Compound	System	Functional	max. F restoring force [eV/Å]	Upward displacement of the F atom at maximum force [Å]	Polar angle of the outgoing velocity as the F comes free [°]	Lateral kinetic energy of the F atom as it clears the surface [eV]	Kinetic energy Ek of the slab as the fluorine atom comes free of the surface [eV]	Greatest atomic displacement in the substrate at the instant the recoiling F escapes [Å]
clean MgO(100) after replacing O with 2 F at 0.7 nm⁻²	recoil ejection of F from the surface, kick along the outward normal to the F atom, which has 2 F-Mg bonds to the surface and is outermost, 1.41 nm² cell at 0 K, one trajectory after a recoil of 7.186 eV	r2SCAN molecular dynamics	2.18	0.90	1	0.00	0.48	0.35
Si(110), with one H on each top Si atom, then modified (added HF: 4.8 per nm²)	recoil ejection of F from the surface, kick along the outward normal to the F atom, which has 1 F-Si bond to the surface and is outermost, 1.25 nm² cell at 0 K, one trajectory after a recoil of 8.576 eV	r2SCAN molecular dynamics	4.55	0.45	18	0.14	0.54	0.77